Simulation summary

Within PBE, ideal β-cristobalite silica (+3.6% uniaxial strain along [001]) is found to have an E_strained − E_unstrained of 5.287 meV per atom and a σ_uniaxial (tensile > 0) of 2.933 GPa.

Al2FeLa3O9 [P4/mmm] (+2% uniaxial strain along [001], other dimensions held) was studied in PET-OMat-S (machine-learned potential), where its E_strained − E_unstrained equals 3.689 meV per atom and its σ_uniaxial (tensile > 0) equals 5.031 GPa.

HfTa2ZrSi4 [Pmm2] (-1% biaxial strain in the (001) plane) was studied in r2SCAN (remark: doubtful), where its E_strained − E_unstrained equals 2.445 meV per atom.

Within PBEsol, Cd5S2SeTe2 [R3m] (-1.5% uniaxial strain along [0001]) is found to have an E_strained − E_unstrained of 1.191 meV per atom and a σ_uniaxial (tensile > 0) of -0.870 GPa.

Within PBE, zinc-blende ZnSe [F-43m] (-3% biaxial strain in the (001) plane) is found to have an E_strained − E_unstrained of 10.65 meV per atom and an average in-plane stress (tensile positive) of -2.429 GPa.

Within PBE+D3(BJ), MgCdBr2I2 [Pmm2] (+3.6% shear strain between [010] and [001]) is found to have an E_strained − E_unstrained of 1.005 meV per atom and a shear stress of 0.249 GPa.

ZnBi2O6 [Pmn21] (-1.2% uniaxial strain along [010]) was studied in MACE-MPA-0 (machine-learned potential), where its E_strained − E_unstrained equals 0.533 meV per atom and its σ_uniaxial (tensile > 0) equals -1.002 GPa.

Within CHGNet 0.3.0 (machine-learned potential), Cu3Ni [R-3m] (+2% biaxial strain in the (0001) plane, other dimensions held) is found to have an E_strained − E_unstrained of 10.45 meV per atom and an average in-plane stress (tensile positive) of 6.662 GPa.